First-principles data

Task: estimate the MACE-MPA-0+D3(BJ) (machine-learned potential) result for As4Se5 (P21/m).
Answer: shear modulus (Hill average) 7.17 GPa, Young's modulus (Hill average) 18.84 GPa and Poisson's ratio (Hill average) 0.315

Task: estimate the MS-PBEl result for In2AuBaSi (I4mm).
Answer: volume 25.2 Å³/atom

Q: What does r2SCAN+D3(BJ)-ATM give for CdCu2SiS2Te2 (C2) (+2% uniaxial strain along [001], other dimensions held)?
A: The computed band gap is 0.93 eV.

Task: estimate the MACE-MPA-0 (machine-learned potential) result for TiSrBaS4 (P21/m).
Answer: volume 28.2 Å³/atom

Q: What does BLYP give for Ba4SSe3 (P4/mmm)?
A: The lowest optical phonon at the zone centre (negative if imaginary) is 40.48 cm⁻¹.

Task: estimate the HSEsol+SOC result for Zn6S3Se2Te (P3m1) (remark: without LO-TO splitting).
Answer: top optical phonon 339 cm-1

Q: What does PBEsol give for Cd2OS (P3m1) (at 1 GPa) (remark: without LO-TO splitting)?
A: The top optical phonon is 418 cm-1.

Q: What does PBEsol give for Hf2ZrN (Immm)?
A: The energy of formation is -0.98 eV/atom.